First-principles data

* Bi3AsSb4Se6Te6 (space group Pm): r2SCAN+rVV10 hole effective mass m_h* harmonically averaged over directions 0.374 m_0
* lithium aluminum disulfide (space group No. 160): PBE+D4 (remark: doubtful) hole effective mass m_h* harmonically averaged over directions 0.905 m_0
* Mg₃CdZn₄O₈ (space group No. 156): PBEsol hole effective mass m_h* harmonically averaged over directions 0.621 m_0, ΔH_mix relative to CdZnO₂ (P3m1) and MgZnO₂ (P3m1) -1.491 meV per atom
* CsLaNF (space group No. 160): PBE (remark: doubtful) hole effective mass m_h* harmonically averaged over directions 2.722 m_0
* GaScAl₂B₂N₆ (space group No. 8): PBE hole effective mass m_h* harmonically averaged over directions 1.315 m_0, max. Γ phonon freq. (computed cell) 1002 cm⁻¹
* Ga₂TeSe (space group No. 156): PBE+D3(BJ) hole effective mass m_h* harmonically averaged over directions 0.189 m_0, modulus of rigidity (Hill average) 17.97 GPa, VRH-averaged elastic modulus E 44.61 GPa, elastic stiffness coefficient c11 79.04 GPa, elastic stiffness coefficient c12 20.54 GPa
* BaSrF4 (space group R-3m): PBE (remark: doubtful) hole effective mass m_h* harmonically averaged over directions 3.917 m_0
* Mo2S3Te, sheet: PBEsol hole effective mass m_h* harmonically averaged over directions 1.832 m_0
* HfZrGe₂O₈ (space group No. 119): PBEsol hole effective mass m_h* harmonically averaged over directions 2.357 m_0
* Be3ZnS2Te2 (space group R3m): PBEsol hole effective mass m_h* harmonically averaged over directions 0.344 m_0
* thorite (thorium silicate): LAK (remark: doubtful) hole effective mass m_h* harmonically averaged over directions 1.331 m_0
* WTeMoO₉ (space group No. 156): PBEsol (remark: doubtful) hole effective mass m_h* harmonically averaged over directions 1.502 m_0
* Cd₂Hg₂MgZnTe₆ (space group No. 5): LDA (remark: doubtful: the gap is so narrow that the bands may be inverted) hole effective mass m_h* harmonically averaged over directions 0.070 m_0
* LuSc₃Ga₂Al₂O₁₂ (space group No. 146): r²SCAN hole effective mass m_h* harmonically averaged over directions 3.204 m_0
* Sc₃In₂N₅ (space group No. 12): rev-vdW-DF2 (remark: doubtful) hole effective mass m_h* harmonically averaged over directions 0.512 m_0
* WSSe (space group No. 160), sheet, 1 ML: PBE+D3(BJ) hole effective mass m_h* harmonically averaged over directions 0.472 m_0
* Ca2GeSn3O6 (space group Cm): PBEsol hole effective mass m_h* harmonically averaged over directions 2.321 m_0, max. Γ phonon freq. (computed cell) 557.2 cm⁻¹
* Mg₃Cd₃Zn₆Se₈S₄ (space group No. 8): PBE hole effective mass m_h* harmonically averaged over directions 0.410 m_0
* Hf₃ZrSe₈ (space group No. 164), sheet, 2-layer stack: PBE+D3(BJ) hole effective mass m_h* harmonically averaged over directions 0.177 m_0
* InGaSe2, sheet: PBE hole effective mass m_h* harmonically averaged over directions 2.700 m_0
* Al₈C₄S₃O (space group No. 160): r²SCAN (remark: doubtful) hole effective mass m_h* harmonically averaged over directions 0.521 m_0
* InAlO₃ (space group No. 8): PBE+D3(BJ) (remark: doubtful) hole effective mass m_h* harmonically averaged over directions 3.143 m_0
* MoSeTe (space group No. 8), sheet, 1 ML: r²SCAN hole effective mass m_h* harmonically averaged over directions 0.771 m_0
* Ba3SrF4I4 (space group I4mm): PBE (remark: doubtful) hole effective mass m_h* harmonically averaged over directions 1.073 m_0
* Se₂SiO₆ (space group No. 14): PBEsol hole effective mass m_h* harmonically averaged over directions 2.586 m_0
* Li₆CdCl₈ (space group No. 225): PBE+D3(BJ) (remark: doubtful) hole effective mass m_h* harmonically averaged over directions 1.512 m_0
* ZnSn₃O₄ (space group No. 107), sheet, 2-layer stack: PBE+D3(BJ) hole effective mass m_h* harmonically averaged over directions 1.200 m_0
* Zn₂Cd₂S₂SeTe (space group No. 6): mBJ hole effective mass m_h* harmonically averaged over directions 0.454 m_0
* W2SSe3 (space group P21/m): PBE+D3(BJ) hole effective mass m_h* harmonically averaged over directions 0.814 m_0
* Mg4Cd2SSe2Te3 (space group Cm): PBE+D3(BJ) (remark: doubtful) hole effective mass m_h* harmonically averaged over directions 0.506 m_0
* Hg3Zn2Te5 (space group Imm2): r²SCAN (remark: doubtful: the gap is so narrow that the bands may be inverted) hole effective mass m_h* harmonically averaged over directions 0.062 m_0
* SnPtS₂Se₂ (space group No. 6), sheet, 1 ML: GLLB-SC hole effective mass m_h* harmonically averaged over directions 0.441 m_0